First-principles data

| Crystal | Symmetry | Method | Remark | ΔH_f [eV atom⁻¹] |
|---|---|---|---|---|
| La4Au2Zn3Ag3 | Fmm2 | vdW-DF-cx | doubtful: it includes the strain energy of another functional's geometry | -0.5 |
| PtPdAgAl | #99 | GGA-PBEsol | - | -0.6 |
| RhAgCu₂ | #225 | GGA-PBEsol | - | 0.1 |
| CrIr₃ | #221 | AM05 | - | -0.2 |
| MnSi₂ | #181 | optPBE-vdW | - | -0.1 |
| Hf₂TiAu₉ | #164 | MACE-MPA-0 (machine-learned potential) | - | -0.2 |
| Lu₂WMo | #99 | DFT-LDA | - | 0.1 |
| Y₃LiCu₂ | #123 | PET-MAD-S 1.6 (machine-learned potential) | - | -0.1 |
| YHfPt₄Si₂ | #187 | HSE | doubtful: it includes the strain energy of another functional's geometry | -1.2 |
| In7As3Sb4 | R3m | r²SCAN | - | -0.3 |
| BaCdAu₂Zn | #22 | r2SCAN+SOC | - | -0.5 |
| SrMgZnN₂ | #107 | SevenNet-l3i5 (machine-learned potential) | - | -0.4 |